Simulation summary

1. trigonal Cs3BI6 [P3]: diffusion Monte Carlo on cohesion (with LDA's fixed nodes, against r²SCAN) correction by diffusion Monte Carlo to the cohesive energy 0.09 eV per atom
2. triclinic VOF [P-1]: derived from the RPA on the spins' coupling (on r²SCAN+U's orbitals) lead of the best antiparallel order over parallel spins by the RPA 60 meV per magnetic atom
3. trigonal ScFeGeTe [P3m1]: DFT (r2SCAN) magnetic moment 0.0 μB per atom
4. Th4FeCoC4H2 [Pmmm]: DFT (r2SCAN) largest atomic moment 2.25 μB, magnetisation 0.00 T, size of the spin polarisation at Fermi level 0.00 %, lead of parallel spins over the best other order -47 meV per magnetic atom
5. tetragonal MnHfF8 [P42/mmc]: DFT (r2SCAN) calculated band gap 2.0 eV
6. rhombohedral Ba6Si [R-3]: DFT (r2SCAN) volume 63 Å³ per atom
7. Cr2Se2S [C2/c]: hybrid DFT (HSE06) calculated band gap 0.7 eV
8. Y7B [R-3m]: DFT (r2SCAN) largest atomic moment 0.52 μB, magnetisation 0.05 T, size of the spin polarisation at Fermi level 29 %, lead of parallel spins over the best other order 31 meV per magnetic atom